SnGeSeTe (Pmc21)
functional: r2SCAN+rVV10
incompressibility: 26 GPa

MgZrAg (P63/mmc)
functional: PBEsol
room-temperature resistivity: 38.1 micro-ohm cm

rock-salt CsBr
functional: G0W0+BSE
refractive index n at 589 nm with electron-hole interaction: 1.663
observed: CsBr (Pm-3m): refractive index 1.6984

Cd2ZnTe3 (P3m1), (0001)-plane biaxial strain: +1%, cell clamped out of plane
functional: B3LYP
calculated lowest direct band-gap energy E_dir: 1.672 eV

CaY2Ru (P4/mmm)
functional: MS-B86bl
calculated VBM–CBM gap: 0.00 eV

ZrAgCu4 (F-43m)
functional: r2SCAN
room-temperature resistivity: 31.4 micro-ohm cm

EuLaZn3In (P3m1)
functional: HSE06
electronic density of states near the Fermi level (within about 0.2 eV): 0.503 states/eV per atom
spin polarization around the Fermi energy: -6.74 %
isotropic shear modulus μ (Hill approximation): 23.32 GPa
polycrystalline Young's modulus (Hill): 58.82 GPa
elastic constant C11: 93.92 GPa
elastic constant C12: 24.18 GPa

CsCl-type RuSi (Pm-3m)
functional: HSE06
electronic density of states near the Fermi level (within about 0.2 eV): 0.128 states/eV per atom

Sr2ZnCd3Al2Si2 (C2)
functional: r2SCAN+D3(BJ)
enthalpy of formation: -0.30 eV/atom

AgGaSe2 (P-4m2), uniaxially strained by +2.4% along [110]
functional: HSE06
calculated VBM–CBM gap: 0.88 eV
observed: unstrained AgGaSe2 (chalcopyrite, I-42d): band gap 1.8 eV (298 K)

BaSrZnAl (R3m)
functional: vdW-DF3-opt2
electronic density of states near the Fermi level (within about 0.2 eV): 1.130 states/eV per atom
⟨v_F⟩: 2.258 10⁵ m/s

TiTaIn2 (P4/mmm)
functional: r2SCAN
remark: doubtful
⟨v_F⟩: 3.924 10⁵ m/s

SiBr2Cl (C2/m)
functional: r2SCAN+D3(BJ)
remark: without LO-TO splitting
highest Γ-point phonon frequency: 589 cm-1

Mo6AlGe (Pm-3)
functional: mBEEF
atomic volume: 14.8 A^3/atom

TiZrInGa (P4mm)
functional: PBEsol
electronic density of states near the Fermi level (within about 0.2 eV): 0.735 states/eV per atom
⟨v_F⟩: 3.490 10⁵ m/s
isotropic shear modulus μ (Hill approximation): 60.12 GPa
polycrystalline Young's modulus (Hill): 153.1 GPa
elastic constant C11: 186.3 GPa
elastic constant C12: 71.90 GPa

CdZnGa4O8 (R3m)
functional: PBEsol
isotropic shear modulus μ (Hill approximation): 57.50 GPa
polycrystalline Young's modulus (Hill): 155.6 GPa
elastic constant C11: 273.5 GPa
elastic constant C12: 132.9 GPa
elastic constant C13: 123.3 GPa

La4Pb3GeO4 (I4mm)
functional: GAM
enthalpy of formation: -1.82 eV/atom

CdSnPAs (I212121), -1% biaxial strain parallel to (100)
functional: r2SCAN
wavenumber of the lowest-lying optical phonon at the Brillouin zone centre (negative if imaginary): 49.74 cm-1

BaMg2S3 (Immm)
functional: r2SCAN
enthalpy of formation: -1.91 eV/atom

Ti3Pt3GeSi2 (Imm2)
functional: PBEsol
enthalpy of formation: -0.96 eV/atom

Li2Sr2BrCl5 (P1)
functional: MACE-MPA-0 (machine-learned potential)
remark: without LO-TO splitting
highest Γ-point phonon frequency: 296 cm-1

PtAl4Si (P4/mmm)
functional: r2SCAN
cell parameter a: 4.243 Å
c-axis lattice parameter: 5.791 Å
density: 5.272 g/cm3
mean NN distance: 2.545 Å

Ga7Sn3 (C2/m)
functional: PBEsol
incompressibility: 55 GPa

Ag2HgGeSSe3 (Cm)
functional: PBEsol
atomic volume: 24.9 A^3/atom